r2SCAN predicts that ScNiAs [Pnma, no. 62] has an Im ε_inter at ħω = 3 eV of 14 and an Im ε_inter at ħω = 5 eV of 8.3.
r2SCAN gives LiNb2B6 [P6/mmm, no. 191] an Im ε_inter at ħω = 0.5 eV of 28, an Im ε_inter at ħω = 0.75 eV of 25, an Im ε_inter at ħω = 1 eV of 25, an Im ε_inter at ħω = 1.25 eV of 22, an Im ε_inter at ħω = 1.5 eV of 22 and an Im ε_inter at ħω = 2 eV of 22.